Simulation summary

DFT-r2SCAN gives diffusion of magnesium along the Σ3 (111)[11̄0] symmetrical tilt grain boundary in face-centered cubic aluminum (remark: this method missed its lab check) a solute segregation energy from the preferred site in bulk aluminum (negative for binding) of -0.04 eV.